Simulation summary

ScIn₃Cu₄O₈ (P2/m) by MACE-MPA-0 (machine-learned potential) => cell volume per atom 14 Å^3/atom